Fr2AsOF5 (I4mm), neutral Fr vacancy, 36-atom cell / GGA-PBEsol / net spin moment of the cell 1 μB / largest spin moment on one atom 0.223 μB
Al1 C1 Cr1 Hf1 (P-6m2), Al-site Zn (Zn_Al) (next to 6 Al and 6 Cr), 1/8 substitution / GGA-PBEsol / density of states within about 0.4 eV of the Fermi level 0.673 states/eV per atom / spin polarisation near the Fermi level 16.06 % / net spin moment of the cell 8.461 μB / largest spin moment on one atom 1.026 μB
Hf3Rh2NiGa3 (P-62m), (10-10) surface, 12.3 Å film / GGA-PBEsol / surface energy 2.27 J/m²
V3W5 (Im-3m) / MACE-MPA-0 (machine-learned potential) / volume 15.1 Å³ per atom